DFT results

At the r2SCAN+rVV10 level, the band of the antisymmetric Si-C stretch of CH3 bonded to Si (mixed with the rock of CH3 bonded to Si; 5 modes per cell) on amorphous SiO$_2$ with 2.1 OSiMe3/nm² and 2.1 OH/nm² (lateral cell size 1.5 nm²) (remark: such values missed their lab check in r2SCAN+rVV10; one small patch, and a learned potential made the glass; less sure, as it couples to atoms that were held) shows an intensity-weighted band center in the harmonic approximation of 691 cm-1 and a harmonic band position after H → D exchange of 555 cm-1.